{"compound": "CrGaSe3", "space_group": "Cmc21, No. 36", "system": "ultrathin sheet, thickness 1 layer", "method": "PBEsol+DMFT", "largest local d moment surviving at long times in the paramagnet [Bohr magnetons]": 3.243, "maximum equal-time d-shell moment [Bohr magnetons]": 3.442}
{"compound": "L-Mg2NF", "system": "(110) facet, 8.9 Å thick film", "method": "hybrid DFT (HSE06)", "ionisation energy [eV]": 4.68}
{"compound": "HfSnS2Se2", "space_group": "C2/m, No. 12", "system": "indium replacing tin (In(Sn)) (next to 4 S and 2 Se), substitution level 1/4", "method": "r2SCAN+D3(BJ)", "remark": "doubtful: the moment doesn't fit the electron count, so bands are partly filled on this k-mesh", "net spin magnetization integrated over the cell [Bohr magnetons]": 0.805, "maximum spin magnetic moment on a single atom [Bohr magnetons]": 0.190}
{"compound": "YFe4As2", "space_group": "P42/mnm", "method": "DFT (r2SCAN)", "remark": "doubtful", "incompressibility [GPa]": 125}
{"compound": "ordered MoS1.25Te0.75", "space_group": "Pm, No. 6", "system": "neutral sulfur self-interstitial (S(i)), 24-atom supercell, referenced to the pure elements", "method": "rev-vdW-DF2", "remark": "doubtful: it includes the strain energy of another functional's geometry", "defect formation energy [eV]": 0.68}
{"compound": "Co2Pt2Cu", "space_group": "Imm2, No. 44", "system": "(010) facet, 5.4 Å thick film", "method": "DFT (r2SCAN)", "electron work function [eV]": 4.96}
{"compound": "CsKCd2Sb2", "space_group": "P-3m1", "system": "(11-20) surface, 9.6 Å film", "method": "HISS", "computed band gap [eV]": 1.58}
{"compound": "VCrFe2", "space_group": "F-43m, No. 216", "system": "ruthenium replacing iron (Ru(Fe)) (next to 4 Cr and 4 Fe), 25% Ru doping", "method": "MN15-L", "remark": "doubtful", "N(E) within ~0.4 eV of E_F [states/eV per atom]": 0.733, "spin polarisation in the vicinity of the Fermi level [%]": 19.97, "net spin magnetization integrated over the cell [Bohr magnetons]": 7.623, "maximum spin magnetic moment on a single atom [Bohr magnetons]": 2.762}